Calculated properties

When cyclo[C(CC)CCH(O)CCHCH]* → cyclo[CCCH(O)CCHCH]* + C2* on the Mo(111) surface is calculated with optB88-vdW//rev-vdW-DF2 (remark: the same calculation in rev-vdW-DF2 missed its lab check; the saddle has no imaginary mode on a rigid slab; the barrier may be too low, as DFT didn't follow the whole path), the forward barrier E<sub>a</sub>,fwd, referenced to the adsorbed reactant is 0.93 eV. We ran RPBE//rev-vdW-DF2 on BHCl<sub>2</sub>* → BCl<sub>2</sub>* + H* on Ru(0001) and found that its forward barrier E<sub>a</sub>,fwd, referenced to the adsorbed reactant is 0.17 eV and its transition-state energy referenced to the vapour-phase reactant is -0.87 eV.